Simulation summary

Crystal	Space group	System	Functional	Remark	Isotropic ¹¹B hyperfine coupling constant [MHz]	¹¹B anisotropic hyperfine constant b (A∥ = a + 2b) [MHz]
h-boron nitride	P63/mmc, no. 194	V_B–C_N, at the measured lattice, charge -1, spin 1/2, about C1 symmetry, nucleus: B with 3 N at 1.46 to 1.59 Å, 3.06 Å from the atom with the most spin	r²SCAN on HSE06 geometries	a lower, rearranged state exists; in a test radical the isotropic part was over 25% off the all-electron value	-0.35	-0.89
wurtzite AlN	P63mc	B on Al's site next to C on N's site, charge +2, spin 1/2, about Cs symmetry, nucleus: B with 2 N at 1.50 to 1.51 Å and 1 C at 1.54 Å, part of the defect, 1.54 Å from the atom with the most spin	r²SCAN on HSE06 geometries	in a test radical the isotropic part was over 25% off the all-electron value	-24.9	1.89
3C-carborundum	-	B_Si–B_Si, 3C polytype, charge -1, spin 1/2, about Cs symmetry, nucleus: B with 4 C at 1.67 to 1.79 Å, part of the defect, 1.67 Å from the atom with the most spin	DFT-HSE06	in a test radical the isotropic part was over 25% off the all-electron value	-19.7	1.49